* Au on Si's site near the interface of pseudomorphic Si0.75Ge0.25 on Si(001), in Si0.75Ge0.25, 2.1 Å from interface 1, bonded to 4 Si atoms: r²SCAN (remark: one site in one model) defect transition level (0/-1) above EV of Si0.75Ge0.25 0.22 eV
* O vacancy with added 2 F near the interface of SiO2 on the polar faces of 4H-SiC (model 3), 0.8 Å deep in amorphous SiO2 measured from interface 1, SiO2 on the (0001) Si face of 4H-SiC: r²SCAN (remark: one site in one model; not checked against measurements) binding energy (positive if bound) relative to 2 separate atoms of interstitial F 3.1 Å into the amorphous SiO2 (Fermi level at the VBM of 4H-SiC) 6.23 eV, binding energy (positive if bound) relative to 2 separate atoms of interstitial F 3.1 Å into the amorphous SiO2 (Fermi level at mid-gap of 4H-SiC) 3.63 eV, binding energy (positive if bound) relative to 2 separate atoms of interstitial F 3.1 Å into the amorphous SiO2 (Fermi level at the CBM of 4H-SiC) 1.03 eV